GdFe2B2 [I4/mmm], (100) surface, 7.2 Å film
functional: GGA-PBEsol
nearest-neighbor distance averaged over all atoms: 2.067 Å
distance between the top and bottom atomic planes of the slab: 5.201 Å
min. internuclear distance: 1.774 Å

SrScAs [P4/nmm], (101) surface, 11.6 Å film
functional: r²SCAN
nearest-neighbor distance averaged over all atoms: 2.879 Å
distance between the top and bottom atomic planes of the slab: 11.00 Å
min. internuclear distance: 2.627 Å

(001) Pd2Al surface [I4/mmm], 14.8 Å film
functional: r²SCAN
nearest-neighbor distance averaged over all atoms: 2.561 Å
distance between the top and bottom atomic planes of the slab: 12.96 Å
min. internuclear distance: 2.542 Å

Au3SnBi3, (10-11)-oriented slab, about 14 Å thick (on the ordered crystal's own axes), with Pb for the outermost Bi
functional: GGA-PBEsol
nearest-neighbor distance averaged over all atoms: 2.819 Å
thickness between the outermost atoms: 11.49 Å
dNN between a substituted site and the rest of the film: 2.848 Å

(100) MgAg2TiS4 surface [I-4], 11.3 Å film
functional: HSE
nearest-neighbor distance averaged over all atoms: 2.324 Å
distance between the top and bottom atomic planes of the slab: 11.59 Å
min. internuclear distance: 2.167 Å

(110) RhPt2Al3 surface [P4/mmm], 8.2 Å film
functional: r²SCAN
nearest-neighbor distance averaged over all atoms: 2.575 Å
distance between the top and bottom atomic planes of the slab: 6.404 Å
min. internuclear distance: 2.496 Å

(010) RbSnCl3 surface [Amm2], 19.0 Å film
functional: GGA-PBEsol
nearest-neighbor distance averaged over all atoms: 2.770 Å
distance between the top and bottom atomic planes of the slab: 17.35 Å
min. internuclear distance: 2.533 Å

TiV2Ru [F-43m], (110) surface, 4.2 Å film
functional: r²SCAN
nearest-neighbor distance averaged over all atoms: 2.415 Å
distance between the top and bottom atomic planes of the slab: 2.419 Å
min. internuclear distance: 2.351 Å

Sr2PtI, (010)-oriented slab, about 9 Å thick (on the ordered crystal's own axes), with Cl for the outermost I
functional: GGA-PBEsol
nearest-neighbor distance averaged over all atoms: 2.951 Å
thickness between the outermost atoms: 6.770 Å
dNN between a substituted site and the rest of the film: 2.927 Å

(110) TiMoN surface [I41md], 7.4 Å film
functional: r²SCAN
nearest-neighbor distance averaged over all atoms: 1.988 Å
distance between the top and bottom atomic planes of the slab: 6.031 Å
min. internuclear distance: 1.852 Å

(111) NbW surface [Fd-3m], 7.4 Å film
functional: r²SCAN
nearest-neighbor distance averaged over all atoms: 2.672 Å
distance between the top and bottom atomic planes of the slab: 6.221 Å
min. internuclear distance: 2.648 Å

(001) Sc6FeZn5 surface [Immm], 20.6 Å film
functional: r²SCAN
nearest-neighbor distance averaged over all atoms: 2.774 Å
distance between the top and bottom atomic planes of the slab: 18.36 Å
min. internuclear distance: 2.636 Å

(100) BeAg2SnS4 surface [I-4], 11.3 Å film
functional: HSE
nearest-neighbor distance averaged over all atoms: 2.217 Å
distance between the top and bottom atomic planes of the slab: 11.89 Å
min. internuclear distance: 1.982 Å

(10-11) LiSnAs surface [R-3m], 10.8 Å film
functional: GGA-PBEsol
nearest-neighbor distance averaged over all atoms: 2.644 Å
distance between the top and bottom atomic planes of the slab: 9.245 Å
min. internuclear distance: 2.580 Å

(010) AlNbO4 surface [P21212], 7.4 Å film
functional: HSE
nearest-neighbor distance averaged over all atoms: 1.856 Å
distance between the top and bottom atomic planes of the slab: 6.547 Å
min. internuclear distance: 1.815 Å

HfSeTe [Pm], nanosheet, 2 layers
functional: r2SCAN+D3(BJ)
nearest-neighbor distance averaged over all atoms: 2.738 Å
thickness between the outermost atoms: 10.20 Å
mean layer spacing: 6.587 Å